Compound; Case; Method; Remark; Result
fluorosilicate glass (SiOF) with 7% F (modelled as Si36F8O68); reaction Si-F + HBr → Si-Br + HF of one molecule with one Si-F bond, at one 1.58 Å bond picked for a low transition state, with the attacked Si bonded to 1 F and 3 O, and the leaving F to 1 Si; transition-state theory on r²SCAN+rVV10; "not checked against measurements; the glass is a bond-switching model; no tunnelling or back reaction"; "log10 of the prefactor in s⁻¹ (including the zero-point term, 25 °C) 12.1; log10 of the rate constant in s⁻¹ (once the molecule is beside the bond, 400 °C) -1.8; log10 of the rate per bond in s⁻¹ (in equilibrium with the gas at 1 bar, 400 °C) -5.3; log10 of the prefactor in s⁻¹ (including the zero-point term, 400 °C) 11.8; log10 of the rate constant in s⁻¹ (once the molecule is beside the bond, 900 °C) 3.8; log10 of the rate per bond in s⁻¹ (in equilibrium with the gas at 1 bar, 900 °C) -0.6"
SiO2 with an amorphous structure; reaction Si-O + HCl → Si-Cl + H-O of one molecule with one Si-O bond, at one 1.63 Å bond picked for a low transition state, with the attacked Si bonded to 4 O, and the leaving O to 2 Si at an angle of 122° to the bond; transition-state theory on r²SCAN+rVV10; "not checked against measurements; a learned potential made the glass; the highest of 2 saddles; rough, as the saddle's unstable mode wasn't resolved; no tunnelling or back reaction"; log10 of the prefactor in s⁻¹ (including the zero-point term, 900 °C) 11.1
porous organosilicate glass (SiCOH) with two methyl groups to three Si (modelled as Si27C18O45H54); reaction Si-CH3 + HCl → Si-Cl + CH4 of one molecule with one Si-CH3 bond, at one 1.84 Å bond picked as typical, with the attacked Si bonded to 3 O and 1 C, and the leaving C to 3 H and 1 Si at angles of 111°, 111° and 112° to the bond; transition-state theory on r²SCAN+rVV10; "not checked against measurements; the glass is a bond-switching model; no tunnelling or back reaction"; "log10 of the prefactor in s⁻¹ (including the zero-point term, 25 °C) 12.3; log10 of the rate constant in s⁻¹ (once the molecule is beside the bond, 400 °C) -2.6; log10 of the rate per bond in s⁻¹ (in equilibrium with the gas at 1 bar, 400 °C) -7.3; log10 of the prefactor in s⁻¹ (including the zero-point term, 400 °C) 12.3; log10 of the rate constant in s⁻¹ (once the molecule is beside the bond, 900 °C) 3.7; log10 of the rate per bond in s⁻¹ (in equilibrium with the gas at 1 bar, 900 °C) -1.7"
Si44N62H26 supercell representing amorphous SiN:H with 20 at% H; reaction Si-H + NH3 → Si-NH2 + H2 of one molecule with one Si-H bond, at one 1.46 Å bond picked as typical, with the attacked Si bonded to 1 H and 3 N, and the leaving H to 1 Si; transition-state theory on r²SCAN+rVV10; "not checked against measurements; the glass is a bond-switching model; no tunnelling or back reaction"; log10 of the prefactor in s⁻¹ (including the zero-point term, 900 °C) 12.0
LaAlO3 with an amorphous structure; reaction La-O + NH3 → La-NH2 + H-O of one molecule with one La-O bond, at one 2.37 Å bond picked for a low product, with the attacked La bonded to 6 O, and the leaving O to 4 La at angles of 96°, 115° and 138° to the bond; transition-state theory on r²SCAN+rVV10; "not checked against measurements; a learned potential made the glass; other bonds change too; includes the molecule's move from another atom, where it may react more easily; the attacked bond doesn't fully break; no tunnelling or back reaction"; "log10 of the prefactor in s⁻¹ (including the zero-point term, 25 °C) 15.2; log10 of the prefactor in s⁻¹ (including the zero-point term, 400 °C) 14.0; log10 of the prefactor in s⁻¹ (including the zero-point term, 900 °C) 13.7"
H-free a-SiO_xC_y with 9 at.% C (cell composition Si42C10O64); reaction Si-C + H2O → Si-OH + H-C of one molecule with one Si-C bond, at one 1.89 Å bond picked as typical, with the attacked Si bonded to 3 O and 1 C, and the leaving C to 4 Si at angles of 107°, 114° and 117° to the bond; transition-state theory on r²SCAN+rVV10; "not checked against measurements; the glass is a bond-switching model; no tunnelling or back reaction"; "log10 of the prefactor in s⁻¹ (including the zero-point term, 25 °C) 14.4; log10 of the rate constant in s⁻¹ (once the molecule is beside the bond, 400 °C) -6.0; log10 of the rate per bond in s⁻¹ (in equilibrium with the gas at 1 bar, 400 °C) -12.9; log10 of the prefactor in s⁻¹ (including the zero-point term, 400 °C) 13.2; log10 of the rate constant in s⁻¹ (once the molecule is beside the bond, 900 °C) 1.8; log10 of the rate per bond in s⁻¹ (in equilibrium with the gas at 1 bar, 900 °C) -5.3"
hydrogenated amorphous silicon carbonitride (SiCN:H) with 21% H (modelled as Si46N32C26H28); reaction Si-H + H2O → Si-OH + H2 of one molecule with one Si-H bond, at one 1.48 Å bond picked as typical, with the attacked Si bonded to 1 H, 1 N and 2 C, and the leaving H to 1 Si; transition-state theory on r²SCAN+rVV10; "not checked against measurements; the glass is a bond-switching model; no tunnelling or back reaction"; "log10 of the prefactor in s⁻¹ (including the zero-point term, 25 °C) 13.2; log10 of the prefactor in s⁻¹ (including the zero-point term, 400 °C) 12.2; log10 of the prefactor in s⁻¹ (including the zero-point term, 900 °C) 11.8"
borosilicate glass (Si30B8O72 model, Si:B = 15:4); reaction B-O + HF → B-F + H-O of one molecule with one B-O bond, at one 1.36 Å bond picked as typical, with the attacked B bonded to 3 O, and the leaving O to 1 B and 1 Si at an angle of 143° to the bond; transition-state theory on r²SCAN+rVV10; "not checked against measurements; the glass is a bond-switching model; no tunnelling or back reaction"; "log10 of the prefactor in s⁻¹ (including the zero-point term, 25 °C) 13.3; log10 of the rate constant in s⁻¹ (once the molecule is beside the bond, 400 °C) 4.4; log10 of the rate per bond in s⁻¹ (in equilibrium with the gas at 1 bar, 400 °C) 0.7; log10 of the prefactor in s⁻¹ (including the zero-point term, 400 °C) 12.4; log10 of the rate constant in s⁻¹ (once the molecule is beside the bond, 900 °C) 7.5; log10 of the rate per bond in s⁻¹ (in equilibrium with the gas at 1 bar, 900 °C) 2.8"
amorphous Si40O70 cell representing SiOₓ at x = 1.75; reaction Si-Si + H2O → Si-OH + H-Si of one molecule with one Si-Si bond, at one 2.35 Å bond picked for a low product and as typical, with the attacked Si bonded to 3 O and 1 Si, and the leaving Si to 3 O and 1 Si at angles of 102°, 103° and 132° to the bond; transition-state theory on r²SCAN+rVV10; "not checked against measurements; the glass is a bond-switching model; other bonds change too; no tunnelling or back reaction"; "log10 of the prefactor in s⁻¹ (including the zero-point term, 25 °C) 13.4; log10 of the rate constant in s⁻¹ (once the molecule is beside the bond, 400 °C) -5.7; log10 of the rate per bond in s⁻¹ (in equilibrium with the gas at 1 bar, 400 °C) -8.2; log10 of the prefactor in s⁻¹ (including the zero-point term, 400 °C) 12.3; log10 of the rate constant in s⁻¹ (once the molecule is beside the bond, 900 °C) 1.6; log10 of the rate per bond in s⁻¹ (in equilibrium with the gas at 1 bar, 900 °C) -2.5"
amorphous Si44O66 cell representing SiOₓ at x = 1.5; reaction Si-O + HF → Si-F + H-O of one molecule with one Si-O bond, at one 1.65 Å bond picked for a low transition state, with the attacked Si bonded to 3 O and 1 Si, and the leaving O to 2 Si at an angle of 136° to the bond; transition-state theory on r²SCAN+rVV10; "not checked against measurements; the glass is a bond-switching model; the highest of 2 saddles; no tunnelling or back reaction"; log10 of the prefactor in s⁻¹ (including the zero-point term, 900 °C) 11.7
a-SiOCN containing 11 at.% H (Si40O40N18C10H14 cell); reaction Si-O + HF → Si-F + H-O of one molecule with one Si-O bond, at one 1.63 Å bond picked as typical, with the attacked Si bonded to 2 O, 1 N and 1 C, and the leaving O to 2 Si at an angle of 126° to the bond; transition-state theory on r²SCAN+rVV10; "not checked against measurements; the glass is a bond-switching model; the attacked bond doesn't fully break; no tunnelling or back reaction"; log10 of the prefactor in s⁻¹ (including the zero-point term, 900 °C) 12.4
a-SiBCN containing 8 at.% H (Si28B24N54C8H10 cell); reaction B-C + NH3 → B-NH2 + H-C of one molecule with one B-C bond, at one 1.64 Å bond picked for a low transition state and for a low product, with the attacked B bonded to 1 N and 2 C, and the leaving C to 2 B and 2 Si at angles of 91°, 117° and 121° to the bond; transition-state theory on r²SCAN+rVV10; "not checked against measurements; the glass is a bond-switching model; no tunnelling or back reaction"; "log10 of the prefactor in s⁻¹ (including the zero-point term, 25 °C) 14.7; log10 of the prefactor in s⁻¹ (including the zero-point term, 400 °C) 13.8; log10 of the prefactor in s⁻¹ (including the zero-point term, 900 °C) 13.5"
MgSiO3 with an amorphous structure; reaction Si-O + H2O → Si-OH + H-O of one molecule with one Si-O bond, at one 1.62 Å bond picked as typical, with the attacked Si bonded to 4 O, and the leaving O to 2 Si at an angle of 122° to the bond; transition-state theory on r²SCAN+rVV10; "not checked against measurements; a learned potential made the glass; other bonds change too; the highest of 2 saddles; includes the molecule's move from another atom, where it may react more easily; rough, as the saddle's unstable mode wasn't resolved; the attacked bond doesn't fully break; no tunnelling or back reaction"; "log10 of the prefactor in s⁻¹ (including the zero-point term, 25 °C) 13.6; log10 of the prefactor in s⁻¹ (including the zero-point term, 400 °C) 13.1; log10 of the prefactor in s⁻¹ (including the zero-point term, 900 °C) 13.0"
TiO2 with an amorphous structure; reaction Ti-O + NH3 → Ti-NH2 + H-O of one molecule with one Ti-O bond, at one 1.92 Å bond picked as typical, with the attacked Ti bonded to 6 O, and the leaving O to 3 Ti at angles of 97° and 155° to the bond; transition-state theory on r²SCAN+rVV10; "not checked against measurements; a learned potential made the glass; other bonds change too; the attacked bond doesn't fully break; no tunnelling or back reaction"; "log10 of the prefactor in s⁻¹ (including the zero-point term, 25 °C) 15.7; log10 of the prefactor in s⁻¹ (including the zero-point term, 400 °C) 14.4; log10 of the prefactor in s⁻¹ (including the zero-point term, 900 °C) 14.0"
hydrogenated amorphous silicon-carbon alloy (a-SiC:H) with 42 at.% H (model composition Si40C44H60); reaction Si-Si + NH3 → Si-NH2 + H-Si of one molecule with one Si-Si bond, at one 2.31 Å bond picked as typical, with the attacked Si bonded to 1 H, 2 C and 1 Si, and the leaving Si to 2 C and 2 Si at angles of 103°, 113° and 114° to the bond; transition-state theory on r²SCAN+rVV10; "not checked against measurements; the glass is a bond-switching model; other bonds change too; no tunnelling or back reaction"; "log10 of the prefactor in s⁻¹ (including the zero-point term, 25 °C) 14.2; log10 of the rate constant in s⁻¹ (once the molecule is beside the bond, 400 °C) -9.4; log10 of the rate per bond in s⁻¹ (in equilibrium with the gas at 1 bar, 400 °C) -16.2; log10 of the prefactor in s⁻¹ (including the zero-point term, 400 °C) 12.9; log10 of the rate constant in s⁻¹ (once the molecule is beside the bond, 900 °C) -0.3; log10 of the rate per bond in s⁻¹ (in equilibrium with the gas at 1 bar, 900 °C) -6.9"
organosilicate glass (SiCOH) with one methyl group to three Si (modelled as Si30C10O55H30); reaction Si-CH3 + NH3 → Si-NH2 + CH4 of one molecule with one Si-CH3 bond, at one 1.83 Å bond picked as typical, with the attacked Si bonded to 3 O and 1 C, and the leaving C to 3 H and 1 Si at angles of 108°, 112° and 113° to the bond; transition-state theory on r²SCAN+rVV10; "not checked against measurements; the glass is a bond-switching model; no tunnelling or back reaction"; log10 of the prefactor in s⁻¹ (including the zero-point term, 900 °C) 12.2